DFT results

compound, space group, functional, minimum direct band gap (evGW0) [eV]
B9C2N9, P1, evGW0 from r2SCAN, 4.17